Calculated properties

Formula & System & Functional & Remark & Result \\
\hline
gaseous B2Cl4 & name: diboron tetrachloride & G0W0@ωB97X-D3(BJ)//ωB97X-D3(BJ) & not checked against measurements & electron binding energy of occupied level 10, numbered downward from the highest with degenerate levels taken together 25.8 eV; electron binding energy of occupied level 11, numbered downward from the highest with degenerate levels taken together 26.7 eV \\
gaseous GeCl2Br2 & name: dibromodichlorogermane & G0W0@ωB97X-D3(BJ)//ωB97X-D3(BJ) & not checked against measurements & electron binding energy of occupied level 10, numbered downward from the highest with degenerate levels taken together 24.9 eV; electron binding energy of occupied level 11, numbered downward from the highest with degenerate levels taken together 25.6 eV; electron binding energy of occupied level 12, numbered downward from the highest with degenerate levels taken together 26.5 eV \\
gaseous Si2H5Cl & name: chlorodisilane & G0W0@ωB97X-D3(BJ)//ωB97X-D3(BJ) & not checked against measurements & electron binding energy of occupied level 10, numbered downward from the highest with degenerate levels taken together 25.3 eV \\
gaseous CH3CHFCH3 & name: 2-fluoropropane & G0W0@ωB97X-D3(BJ)//ωB97X-D3(BJ) & not checked against measurements & electron binding energy of occupied level 10, numbered downward from the highest with degenerate levels taken together 20.3 eV; electron binding energy of occupied level 11, numbered downward from the highest with degenerate levels taken together 23.1 eV; electron binding energy of occupied level 12, numbered downward from the highest with degenerate levels taken together 25.5 eV; electron binding energy of occupied level 13, numbered downward from the highest with degenerate levels taken together 36.9 eV \\